Computed values

## ordered SnS0.5Se0.5 (P2_1/c)
PET-MAD-S 1.6 (machine-learned potential) results
remark: doubtful: it relaxed to a cell whose proportions differ from the given one's by over 8%
energy relative to the Pmn21 ordering: -1.135 meV atom⁻¹